Computed values

[MACE-MPA-0 (machine-learned potential)] DyHg(110) surface (space group No. 221), slab thickness = 7.8 Å: surface energy = 0.8 J/m²
[PET-MAD-S 1.6 (machine-learned potential)] Cr3Si-type Mo3Si, In on the Si site (In_{Si}), 1 in every 8 substituted: substitution energy E_sub = 2.0 eV
[GGA-PBEsol] GeSi5 (space group P2/c), (001) surface, 12.3 Å film, hydrogen-capped (remark: doubtful: the cells may differ in a second way, such as a distortion that only some of them made, so their differences needn't come from the stated change): surface energy referenced to the bulk and molecular H2 = 0.301 J/m²
[optB88-vdW] MgLa3AlS7 (space group P63): calculated largest E_g near the Fermi energy = 2.324 eV, calculated energy gap between occupied and unoccupied states = 2.324 eV
[GGA-PBEsol] WSe2, Sb on the W site (Sb_{W}) in a sheet, 1 in every 12 substituted: electron work function = 4.9 eV
[HSE06+D3] Zr2Sn2S7Se (space group No. 6), 2D sheet, 1L nanosheet: mean NN distance = 2.548 angstrom, geometric thickness (center to center of the outermost atoms) = 3.052 angstrom, unit-cell edge length a = 6.441 angstrom, unit-cell edge length b = 7.323 angstrom
[HSE] Ni2VPO7 (space group No. 8), neutral vanadium-on-Ni antisite, relative to the pure elements, supercell of 33 atoms: defect formation energy = -3.2 eV
[LDA] BaSr2Te3 (space group No. 15) (remark: doubtful: it includes the strain energy of another functional's geometry): formation energy = -1.8 eV atom⁻¹
[GGA-PBEsol] FeRh2Sn(100) surface (space group No. 139), slab thickness = 6.1 Å: net magnetic moment μ = 0.9 μB per atom
[r²SCAN] Sc3HfPd4 (space group No. 166), Zr on the Hf site (Zr_{Hf}), 1 in every 4 substituted: substitution energy E_sub = 0.1 eV
[WC] CsAsH2 (space group No. 8): electron effective mass = 0.41 m0
[mBEEF] LiCaBi (space group No. 62): calculated smallest direct gap = 0.682 eV
[HSE] LaIr (space group No. 194), Ba on the La site (Ba_{La}), 1 in every 16 substituted: near-Fermi-level density of states (DOS, window half-width ≈ 0.4 eV) = 0.300 states/eV per atom
[HSEsol] InTeS2(11-20) surface (space group No. 166), slab thickness = 5.7 Å: electron work function = 4.5 eV
[r²SCAN] MgNb2C (space group No. 8) (remark: doubtful: the average over energy may be far from the value at the Fermi level itself, and can even change the other way): near-Fermi-level density of states (DOS, window half-width ≈ 0.4 eV) = 0.551 states/eV per atom
[GGA-PBEsol] Co2In3 (space group P-3m1), (10-10) surface, 11.3 Å film: electron work function = 4.4 eV
[AM05] CuRhF6 (space group P-31c), O substituting for F, 8.33% O (remark: doubtful: the cells may be in different spin or electronic states, so their differences needn't come from the stated change): net μ_spin per cell = 3 μ_B, maximum local spin moment = 0.673 μ_B
[r²SCAN] RhPt (space group P4/nmm): near-Fermi-level density of states (DOS, window half-width ≈ 0.4 eV) = 1.433 states/eV per atom
[GGA-PBEsol] Pd3NiSi4 (space group Pm), Ge substituting for Si (site 2 of 4), 1 in 16: near-Fermi-level density of states (DOS, window half-width ≈ 0.4 eV) = 0.292 states/eV per atom
[HSE] Sr2Ni3 (space group P-3m1): calculated band-gap energy = 0.0 eV
[r²SCAN] ZnGa2Se4 (space group P-42m): unit-cell edge length a = 5.463 angstrom, lattice parameter c = 5.628 angstrom
[HSE] YPS (space group No. 62), Sr on the Y site (Sr_{Y}) (site 2 of 2), 1 in every 16 substituted: calculated largest E_g near the Fermi energy = 0.422 eV, calculated energy gap between occupied and unoccupied states = 0.000 eV
[r²SCAN] ordered MgIn4.5Ga0.5 (space group No. 123): unit-cell edge length a = 4.582 angstrom, lattice parameter c = 13.87 angstrom
[LDA] Nb5Ir4Pd(110) surface (space group No. 123), slab thickness = 4.0 Å (remark: doubtful: it includes the strain energy of another functional's geometry): surface energy = 3.1 J/m²